GGA-PBEsol predicts that Al4SnNi7 (space group #164) has a wavenumber of the lowest-lying optical phonon at the Brillouin zone centre (negative if imaginary) of 75.19 cm^-1. HSE predicts that MoW4Nb (space group #12) has a wavenumber of the lowest-lying optical phonon at the Brillouin zone centre (negative if imaginary) of 153.4 cm^-1. MACE-MPA-0 (machine-learned potential) gives Ni2MnMgN (space group #123) a wavenumber of the lowest-lying optical phonon at the Brillouin zone centre (negative if imaginary) of 82.93 cm^-1. GGA-PBEsol gives Ti2PbBaO6 (space group #38) a wavenumber of the lowest-lying optical phonon at the Brillouin zone centre (negative if imaginary) of 35.03 cm^-1, an average ε∞ of 6.765 and a n_avg (long-wavelength limit, mean over directions) of 2.601. PET-OMAD-S (machine-learned potential) predicts that Sn5SiGe6 (space group P3m1) has a wavenumber of the lowest-lying optical phonon at the Brillouin zone centre (negative if imaginary) of 26.01 cm^-1. r²SCAN predicts that UNa2O4 (space group #55) (+4.5% [010]/[100] shear strain) has a wavenumber of the lowest-lying optical phonon at the Brillouin zone centre (negative if imaginary) of 57.61 cm^-1, an average ε∞ of 3.581 and a n_avg (long-wavelength limit, mean over directions) of 1.892. MACE-MPA-0 (machine-learned potential) gives SnCaN2 (space group #129) a wavenumber of the lowest-lying optical phonon at the Brillouin zone centre (negative if imaginary) of -50.91 cm^-1. GGA-PBEsol predicts that MnFePd2 (space group I4/mmm) (remark: not the ground state; doubtful: it relaxed to a cell whose proportions differ from the given one's by over 8%) has a wavenumber of the lowest-lying optical phonon at the Brillouin zone centre (negative if imaginary) of 132.5 cm^-1.